Simulation summary

At the GGA-PBE level, trigonal ordered Hf2.5Ti0.5CN2 in No. 164 shows a density of states within about 0.4 eV of the Fermi level of 0.276 states/eV per atom.
At the PW91 level, Fe3Co2Ni7 in P-4m2 (-2.4% biaxial strain in the (001) plane) shows a density of states within about 0.4 eV of the Fermi level of 0.752 states/eV per atom, a spin polarisation near the Fermi level of -54.59 % and a largest spin moment on one atom of 2.837 μB.
At the GGA-PBE level, trigonal Sn2Si4C5Ge in No. 156 ((0001) biaxial strain, ε = -3%) shows a density of states within about 0.4 eV of the Fermi level of 0.134 states/eV per atom.
According to rev-vdW-DF2, trigonal MoW2NbS8 in No. 156 ((0001) biaxial strain, ε = -1%) has a density of states within about 0.4 eV of the Fermi level of 0.207 states/eV per atom, an energy relative to the unstrained cell of 3.363 meV/atom and a mean in-plane stress, positive in tension of -2.808 GPa.
At the PBEsol+D3 level, monoclinic InAl2Ga3Sb6 in No. 8 shows a density of states within about 0.4 eV of the Fermi level of 0.396 states/eV per atom.
According to r²SCAN, orthorhombic Hf3PbSe8 in No. 65 (uniaxial [010] strain of +1.5%) has a density of states within about 0.4 eV of the Fermi level of 0.399 states/eV per atom.
According to GGA-PBEsol, monoclinic Hf3SiSe8 in No. 12 has a density of states within about 0.4 eV of the Fermi level of 0.236 states/eV per atom.
At the GGA-PBE level, Mo3TaS8 in P-6m2 (on the lattice of Mo3VS8) (remark: doubtful) shows a density of states within about 0.4 eV of the Fermi level of 0.173 states/eV per atom.
According to r²SCAN, hexagonal AlW6SiC4 in No. 187 (uniaxial [1-100] strain of -1%) has a density of states within about 0.4 eV of the Fermi level of 0.593 states/eV per atom.
At the GFN1-xTB (tight binding) level, Si2CGe in P3m1 (-0.75% uniaxial strain along [0001]) shows a density of states within about 0.4 eV of the Fermi level of 0.094 states/eV per atom, an energy relative to the unstrained cell of 0.566 meV/atom and a uniaxial stress, positive in tension of -1.695 GPa.
At the WC level, hexagonal NbTe in No. 194 shows a density of states within about 0.4 eV of the Fermi level of 0.703 states/eV per atom.
At the GGA-PBE level, hexagonal Co6MgGe3Si3 in No. 187 shows a density of states within about 0.4 eV of the Fermi level of 0.533 states/eV per atom.
At the GGA-PBEsol level, monoclinic ordered Ta0.25Nb0.75Se2 in No. 10 (+1.5% equibiaxial strain in (100), other strain components zero) shows a density of states within about 0.4 eV of the Fermi level of 0.638 states/eV per atom, an energy relative to the unstrained cell of 4.967 meV/atom and a mean in-plane stress, positive in tension of 2.610 GPa.
At the GGA-PBE level, GeSi11C2 in R3m (+1.2% biaxial strain in the (0001) plane) shows a density of states within about 0.4 eV of the Fermi level of 0.080 states/eV per atom.
According to LAK, cubic Sn3As4 in No. 227 (remark: doubtful) has a density of states within about 0.4 eV of the Fermi level of 0.383 states/eV per atom.
At the GGA-PBE level, orthorhombic NiRuHf2 in No. 65 shows a density of states within about 0.4 eV of the Fermi level of 0.698 states/eV per atom.
At the GGA-PBEsol level, BAlSbAs in Pmc21 (Pm order with 67% unlike pairs) shows a density of states within about 0.4 eV of the Fermi level of 0.128 states/eV per atom and an energy relative to the Pm order with 50% unlike pairs of -27.38 meV/atom.
According to r2SCAN+rVV10, orthorhombic ZrSnGe2Se8 in No. 25 (P = 2 GPa) has a density of states within about 0.4 eV of the Fermi level of 0.395 states/eV per atom.
At the DFT-LDA level, BaHfNi4Al6 in P6/mmm (+2.4% biaxial strain in the (0001) plane, other dimensions held) shows a density of states within about 0.4 eV of the Fermi level of 0.628 states/eV per atom.
According to r²SCAN, orthorhombic ZnCu5O6 in No. 38 has a density of states within about 0.4 eV of the Fermi level of 0.475 states/eV per atom.
According to vdW-DF-cx, trigonal ordered HfSe1.4Te0.6 in No. 156 has a density of states within about 0.4 eV of the Fermi level of 0.176 states/eV per atom.
According to r²SCAN, trigonal Sn2CoAu in No. 156 ((0001) biaxial strain, ε = +1%) (remark: doubtful: the average over energy may be far from the value at the Fermi level itself, and can even change the other way) has a density of states within about 0.4 eV of the Fermi level of 0.633 states/eV per atom.
According to GGA-PBEsol, hexagonal Al3Ti2C4 in No. 194 (lattice parameters set to Zr2Al3C4 values) has a density of states within about 0.4 eV of the Fermi level of 0.189 states/eV per atom.
According to GGA-PBE, orthorhombic TaZrHf2O8 in No. 25 ((001) biaxial strain, ε = -0.5%) (remark: doubtful) has a density of states within about 0.4 eV of the Fermi level of 0.298 states/eV per atom.